Relaxed structures from a DFT study of the aqueous half-reaction [Ni(NH3)3(H2O)3]³⁺ + e⁻ ⇌ [Ni(NH3)3(H2O)3]²⁺

They can include metastable forms and fragments. Learned potentials proposed many of the starting structures.

A dissolved species (15 H, 3 N, 1 Ni and 3 O atoms, charge +3, doublet), relaxed in B3LYP-D4 in a continuum of water:
22
pbc="F F F"
Ni 0.078 -0.007 0.028
N 0.205 -0.414 1.913
H 1.18 -0.65 2.125
H -0.06 0.403 2.474
H -0.388 -1.206 2.183
N -1.84 0.162 0.237
H -2.253 -0.765 0.389
H -2.061 0.752 1.047
H -2.293 0.58 -0.582
N -0.072 0.385 -1.857
H -0.725 -0.256 -2.321
H -0.393 1.347 -2.014
H 0.847 0.278 -2.301
O 2.049 -0.181 -0.085
O 0.038 -2.088 -0.503
O 0.335 2.061 0.543
H 2.506 0.595 -0.459
H 2.327 -0.944 -0.625
H -0.79 -2.392 -0.914
H 0.214 -2.721 0.214
H -0.163 2.693 -0.003
H 1.257 2.369 0.513

A dissolved species (15 H, 3 N, 1 Ni and 3 O atoms, charge +3, doublet), relaxed in B3LYP-D4 in a continuum of water:
22
pbc="F F F"
Ni -0.098 0.005 -0.015
N -1.14 -0.977 -1.312
H -0.906 -1.976 -1.33
H -2.13 -0.881 -1.062
H -1.003 -0.589 -2.251
N 0.95 0.956 1.299
H 1.452 1.738 0.863
H 0.331 1.338 2.022
H 1.635 0.345 1.758
N 1.516 -0.777 -0.742
H 1.664 -1.71 -0.339
H 2.343 -0.207 -0.537
H 1.456 -0.872 -1.762
O -0.495 -1.586 1.367
O -1.782 0.821 0.639
O 0.045 1.61 -1.438
H -0.136 -2.455 1.118
H -0.198 -1.44 2.282
H -1.762 1.793 0.712
H -2.064 0.489 1.511
H 0.914 2.044 -1.489
H -0.591 2.331 -1.295

A dissolved species (15 H, 3 N, 1 Ni and 3 O atoms, charge +3, quartet), relaxed in B3LYP-D4 in a continuum of water:
22
pbc="F F F"
Ni 0.048 -0.113 0.038
N -1.329 0.679 -1.271
H -2.276 0.522 -0.911
H -1.198 1.686 -1.409
H -1.245 0.214 -2.181
N 1.521 0.971 -0.888
H 1.697 0.603 -1.829
H 2.386 0.89 -0.344
H 1.28 1.964 -0.97
N -0.383 1.389 1.368
H -1.224 1.16 1.907
H -0.53 2.291 0.904
H 0.399 1.488 2.023
O 0.541 -1.68 -1.211
O 1.4 -0.871 1.368
O -1.407 -1.338 0.799
H 1.993 -1.558 1.016
H 0.501 -1.53 -2.172
H -2.173 -0.958 1.265
H 0.054 -2.507 -1.046
H 1.038 -1.217 2.203
H -1.094 -2.083 1.341

A dissolved species (17 H, 3 N, 1 Ni and 4 O atoms, charge +3, quartet), relaxed in B3LYP-D4 in a continuum of water:
25
pbc="F F F"
Ni -0.086 -0.045 -0.047
N 0.729 1.571 1.249
H 0.199 2.422 1.043
H 0.566 1.298 2.222
H 1.729 1.722 1.093
N 1.277 -1.039 1.174
H 1.295 -2.025 0.901
H 2.227 -0.67 1.073
H 1.02 -0.992 2.165
N 0.731 1.404 -1.356
H 0.284 2.319 -1.258
H 0.564 1.061 -2.306
H 1.741 1.512 -1.224
O -1.728 0.151 -1.421
O -1.668 0.576 1.214
O -1.099 -1.957 0.163
O 0.815 -1.241 -1.601
H -1.517 -0.107 -2.334
H -2.131 1.034 -1.485
H -1.571 0.286 2.138
H -2.506 0.181 0.916
H -1.964 -1.882 -0.274
H -1.302 -2.204 1.082
H 0.612 -2.177 -1.433
H 1.782 -1.197 -1.695

A dissolved species (15 H, 3 N, 1 Ni and 3 O atoms, charge +3, quartet), relaxed in B3LYP-D4 in a continuum of water:
22
pbc="F F F"
Ni 0.103 -0.148 0.012
N -0.985 0.783 1.5
H -1.942 0.416 1.528
H -0.536 0.588 2.399
H -1.027 1.799 1.365
N 1.15 1.514 -0.596
H 1.095 1.631 -1.613
H 0.788 2.37 -0.165
H 2.141 1.43 -0.347
N -1.424 0.451 -1.244
H -1.126 0.294 -2.212
H -1.665 1.44 -1.133
H -2.261 -0.114 -1.062
O 1.559 -0.63 1.332
O -0.82 -1.894 0.657
O 0.89 -1.244 -1.5
H 2.287 -0.024 1.554
H 1.295 -1.075 2.157
H -0.477 -2.716 0.265
H -1.787 -1.939 0.56
H 1.449 -0.832 -2.182
H 1.296 -2.1 -1.275

A dissolved species (15 H, 3 N, 1 Ni and 3 O atoms, charge +3, quartet), relaxed in B3LYP-D4 in a continuum of water:
22
pbc="F F F"
Ni -0.036 -0.166 0.035
N -0.43 0.995 -1.621
H 0.098 1.872 -1.61
H -0.188 0.485 -2.477
H -1.43 1.22 -1.656
N 1.968 0.05 -0.359
H 2.509 -0.3 0.439
H 2.218 -0.501 -1.187
H 2.236 1.024 -0.527
N 0.08 1.48 1.269
H 0.773 1.321 2.008
H 0.35 2.326 0.757
H -0.828 1.648 1.714
O 0.35 -1.398 1.621
O -2.03 -0.455 0.417
O -0.102 -1.878 -1.084
H 0.803 -1.06 2.414
H -0.4 -1.933 1.935
H -2.676 -0.373 -0.306
H -2.44 -0.061 1.207
H 0.058 -1.852 -2.043
H -0.881 -2.444 -0.945

A dissolved species with 12 outer waters (39 H, 3 N, 1 Ni and 15 O atoms, charge +3, doublet), relaxed in B3LYP-D4 in a continuum of water:
58
pbc="F F F"
Ni -0.172 0.084 0.161
N -0.319 -0.047 2.084
H 0.374 -0.734 2.414
H -0.13 0.865 2.515
H -1.253 -0.364 2.378
N -2.073 0.432 0.079
H -2.573 -0.304 0.598
H -2.3 1.334 0.533
H -2.428 0.455 -0.88
N -0.052 0.17 -1.774
H -0.705 -0.504 -2.203
H -0.271 1.11 -2.115
H 0.899 -0.058 -2.077
O 1.752 -0.183 0.372
O -0.49 -2.036 -0.072
O 0.335 2.194 0.226
H 2.28 0.474 -0.172
H 2.054 -1.11 0.175
H -1.113 -2.185 -0.832
H -0.848 -2.53 0.709
H -0.3 2.749 -0.307
H 1.223 2.287 -0.201
O 1.333 -2.466 2.828
H 1.893 -2.762 3.562
H 1.819 -2.693 2.008
O 2.118 -2.799 0.141
H 1.184 -2.823 -0.166
H 2.642 -3.315 -0.489
O -1.974 -2.032 -2.283
H -1.896 -2.774 -2.933
H -2.922 -1.859 -2.186
O -1.592 3.596 -1.001
H -1.412 4.537 -1.148
H -2.144 3.559 -0.186
O 2.749 1.846 -0.937
H 3.618 2.263 -0.72
H 2.687 1.777 -1.921
O -0.318 2.967 2.77
H 0.102 3.724 3.204
H 0.117 2.877 1.891
O -3.011 -1.325 2.24
H -3.636 -1.291 2.978
H -2.496 -2.155 2.354
O -1.74 -4.083 -4.072
H -1.117 -3.897 -4.793
H -1.407 -4.9 -3.668
O 2.444 1.601 -3.649
H 1.565 1.924 -3.903
H 2.449 0.671 -3.926
O -2.71 2.968 1.418
H -1.965 3.072 2.057
H -3.521 3.184 1.901
O 5.164 2.985 -0.334
H 5.675 2.463 0.305
H 5.09 3.863 0.074
O -1.164 -3.344 2.21
H -1.249 -4.309 2.178
H -0.268 -3.152 2.584
